DFT results

With r2SCAN+rVV10, we obtain for B₂H₆(ads) on bare monoclinic-phase HfO₂(001) (coverage 0.95 per nm², intact) (remark: not checked against measurements; the surface is metastable, as it has a lower form; at best metastable, as a reacted form is lower in r2SCAN+rVV10; a bond of the surface opens) a ΔE_ads (negative means binding) of -0.91 eV.